DFT results

Compound; Symmetry; Method; Plasma frequency ωp [eV]; rms electron group velocity at EF [×10⁵ m/s]; Interconnect figure of merit ρλ [×10⁻¹⁶ Ω m²]; Minimum plasma energy ħω_p [eV]; Maximum plasma frequency [eV]; Product of bulk resistivity and mean free path (ρ0λ) along the optimal axis [×10⁻¹⁶ Ω m²]
CoCu3Ga6; P3m1; r²SCAN; 5.11; 7.96; 16.3; 2.96; 5.90; 12.5
SrMg3Au; P21/m; r²SCAN; 4.31; 5.86; 17.1; 3.81; 5.08; 13.2
Ag3CrF7; Cm; r²SCAN+U; 0.23; 0.57; 611; 0.19; 0.27; 435
Au4Sn2Sb; P21/m; r²SCAN; 5.04; 6.90; 14.6; 4.55; 5.80; 10.9
Nd7AsBr12; R-3; r²SCAN+rVV10; 0.65; 1.82; 233; 0.46; 0.92; 120
Y2In3; Cmce; r²SCAN; 3.64; 4.48; 17.6; 2.53; 4.58; 12.4
Ca2Ni3CuSi4; P-4m2; r²SCAN; 5.07; 5.65; 11.2; 3.65; 5.65; 9.06
FeCoNi6; P4/mmm; r²SCAN; 6.50; 4.46; 7.81; 6.30; 6.60; 7.57